First-principles data

Task: estimate the r2SCAN result for a neutral Zr monovacancy (VZr) (5-fold site) in Zr2Sb in I4/mmm (30-atom cell).
Answer: average outward movement of the atoms coordinating the defect site -0.058 Å and largest atomic shift in the host crystal 0.071 Å

Task: estimate the r2SCAN result for a neutral Ir-on-Rh antisite in Ir3Rh in P4/mmm (32-atom cell).
Answer: average outward movement of the atoms coordinating the defect site -0.004 Å and largest atomic shift in the host crystal 0.007 Å

Q: What does r2SCAN give for a neutral Sn monovacancy (VSn) (site 5 of 6) in Sn3Ge3Si in Cm (42-atom cell)?
A: The average outward movement of the atoms coordinating the defect site is -0.423 Å and the largest atomic shift in the host crystal is 0.610 Å.

Task: estimate the r2SCAN result for a neutral I monovacancy (VI) (next to 3 K, 2 Na and 1 Tl) in K2NaTlI4 in P2/m (32-atom cell).
Answer: average outward movement of the atoms coordinating the defect site -0.042 Å and largest atomic shift in the host crystal 0.735 Å

Q: What does r2SCAN give for a neutral N monovacancy (VN) (site 4 of 4) in Ta3Nb2CN4 in P3m1 (40-atom cell)?
A: The average outward movement of the atoms coordinating the defect site is 0.022 Å and the largest atomic shift in the host crystal is 0.025 Å.

Q: What does r2SCAN give for a neutral Al-on-Ga antisite (AlGa) (site 1 of 2) in In4Ga2AlP7 in R3m (42-atom cell)?
A: The average outward movement of the atoms coordinating the defect site is -0.002 Å and the largest atomic shift in the host crystal is 0.005 Å.

Task: estimate the r2SCAN result for a neutral Zn monovacancy (VZn) (site 3 of 5) in Mg3Zn5S5Te3 in P3m1 (48-atom cell).
Answer: average outward movement of the atoms coordinating the defect site 0.203 Å and largest atomic shift in the host crystal 0.308 Å

Task: estimate the r2SCAN result for a neutral Co vacancy in Hf3RhCo2 in P4/mmm (24-atom cell).
Answer: average outward movement of the atoms coordinating the defect site -0.037 Å and largest atomic shift in the host crystal 0.061 Å

Task: estimate the r2SCAN result for a neutral Zr vacancy (15-fold site) in Zr10FeSb5 in C2 (32-atom cell).
Answer: average outward movement of the atoms coordinating the defect site 0.006 Å and largest atomic shift in the host crystal 0.133 Å

Q: What does r2SCAN give for a neutral Ga-on-As antisite (GaAs) (site 3 of 3) in Ga6AlAs7 in R3 (42-atom cell)?
A: The average outward movement of the atoms coordinating the defect site is -0.022 Å and the largest atomic shift in the host crystal is 0.044 Å.

Task: estimate the r2SCAN result for a neutral Cd vacancy (site 7 of 7) in Cd7Se5Te2 in R3m (42-atom cell).
Answer: average outward movement of the atoms coordinating the defect site -0.142 Å and largest atomic shift in the host crystal 0.312 Å

Q: What does PBEsol give for a neutral Gd vacancy in CsGdS2 in R-3m (28-atom cell)?
A: The average outward movement of the atoms coordinating the defect site is 0.258 Å and the largest atomic shift in the host crystal is 0.275 Å.

Q: What does r2SCAN give for a neutral Ti-on-Au antisite (TiAu) in Ti4AuInN2 in P-6m2 (32-atom cell)?
A: The average outward movement of the atoms coordinating the defect site is 0.008 Å and the largest atomic shift in the host crystal is 0.049 Å.

Task: estimate the r2SCAN result for a neutral Sn-on-Pb antisite (SnPb) (site 1 of 2) in Pb2CdSnS4 in Pmm2 (32-atom cell).
Answer: average outward movement of the atoms coordinating the defect site -0.015 Å and largest atomic shift in the host crystal 0.192 Å

Q: What does r2SCAN give for a neutral Au monovacancy (VAu) in ScNi2Au in P4/mmm (32-atom cell)?
A: The average outward movement of the atoms coordinating the defect site is -0.043 Å and the largest atomic shift in the host crystal is 0.134 Å.

Task: estimate the r2SCAN result for a neutral Mn monovacancy (VMn) in Mn2AlSi in P4/mmm (32-atom cell) (remark: doubtful).
Answer: average outward movement of the atoms coordinating the defect site -0.087 Å and largest atomic shift in the host crystal 0.125 Å

Q: What does r2SCAN give for a neutral Y monovacancy (VY) (next to 3 Ge and 3 Se) in Y6Ge2Se3S in P-1 (36-atom cell)?
A: The average outward movement of the atoms coordinating the defect site is 0.005 Å and the largest atomic shift in the host crystal is 0.069 Å.

Q: What does r2SCAN give for a neutral B-on-As antisite (BAs) (site 1 of 2) in B3N2As in P3m1 (48-atom cell)?
A: The average outward movement of the atoms coordinating the defect site is -0.216 Å and the largest atomic shift in the host crystal is 0.235 Å.

Task: estimate the rVV10 result for a neutral Se monovacancy (VSe) (site 1 of 5) in Ti2Pt2Se5Te3 in P3m1 (36-atom cell).
Answer: average outward movement of the atoms coordinating the defect site 0.365 Å and largest atomic shift in the host crystal 0.416 Å

Q: What does PBEsol give for a neutral Se-on-V antisite (site 2 of 3) in V5Se8 in C2/m (26-atom cell) (remark: doubtful)?
A: The average outward movement of the atoms coordinating the defect site is 0.173 Å and the largest atomic shift in the host crystal is 0.409 Å.

Q: What does HSE06 give for a neutral S monovacancy (VS) (site 4 of 4) in Cd5HgS4Te2 in P1 (24-atom cell)?
A: The average outward movement of the atoms coordinating the defect site is -0.066 Å and the largest atomic shift in the host crystal is 1.126 Å.

Q: What does r2SCAN give for a neutral Cu-on-Sn antisite in CuInSn in P4/nmm (24-atom cell)?
A: The average outward movement of the atoms coordinating the defect site is -0.019 Å and the largest atomic shift in the host crystal is 0.185 Å.

Q: What does r2SCAN give for a neutral Mn vacancy in orthorhombic MnNiGe in Pnma (24-atom cell)?
A: The average outward movement of the atoms coordinating the defect site is -0.019 Å and the largest atomic shift in the host crystal is 0.162 Å.

Task: estimate the HSE06 result for a neutral O monovacancy (VO) (site 2 of 2) in LuSi2TaO8 in I-4m2 (36-atom cell).
Answer: average outward movement of the atoms coordinating the defect site -0.210 Å and largest atomic shift in the host crystal 0.225 Å

Q: What does r2SCAN give for a neutral Ni monovacancy (VNi) (4-fold site) in La2Ni3IrGe4 in P4mm (30-atom cell)?
A: The average outward movement of the atoms coordinating the defect site is 0.052 Å and the largest atomic shift in the host crystal is 0.154 Å.

Q: What does HSE06 give for a neutral Br monovacancy (VBr) (site 2 of 2) in Na2CdSnBr6 in R3 (30-atom cell)?
A: The average outward movement of the atoms coordinating the defect site is 0.150 Å and the largest atomic shift in the host crystal is 0.669 Å.

Task: estimate the PBEsol result for a neutral La vacancy in La3Pt2In3 in P-62m (24-atom cell).
Answer: average outward movement of the atoms coordinating the defect site -0.177 Å and largest atomic shift in the host crystal 0.657 Å

Q: What does PBEsol give for a neutral Cu monovacancy (VCu) (next to 4 Co and 5 Ti) in Ti3MoCo2Cu2 in P4mm (32-atom cell)?
A: The average outward movement of the atoms coordinating the defect site is -0.045 Å and the largest atomic shift in the host crystal is 0.179 Å.

Task: estimate the r2SCAN result for a neutral Se monovacancy (VSe) (next to 4 Co) in Co5NiSe8 in I-4m2 (28-atom cell) (remark: doubtful).
Answer: average outward movement of the atoms coordinating the defect site 0.057 Å and largest atomic shift in the host crystal 0.118 Å

Task: estimate the PBEsol result for a neutral Y monovacancy (VY) (next to 12 Co, 3 Mg and 1 Y) in MgY3Co8 in R3m (36-atom cell).
Answer: average outward movement of the atoms coordinating the defect site -0.084 Å and largest atomic shift in the host crystal 0.554 Å

Q: What does r2SCAN give for a neutral Ca monovacancy (VCa) (7-fold site) in Ca4Ga2Al in R-3m (28-atom cell)?
A: The average outward movement of the atoms coordinating the defect site is -0.757 Å and the largest atomic shift in the host crystal is 1.408 Å.

Task: estimate the r2SCAN result for a neutral Sc-on-Zn antisite (12-fold site) in ScZn2 in P63/mmc (36-atom cell).
Answer: average outward movement of the atoms coordinating the defect site 0.066 Å and largest atomic shift in the host crystal 0.097 Å